Simulation summary

Q: What does rev-vdW-DF2 give for multilayer MoS2 with 8 layers in the AbA-BcB-CaC-AbA-BcB-CaC-AbA-BcB configuration (sites lettered from the bottom, anions in capitals) (remark: not checked against measurements)?
A: The change in average atomic-site electrostatic potential from layer 7 to layer 8 (numbered from the bottom up) is -71.7 mV.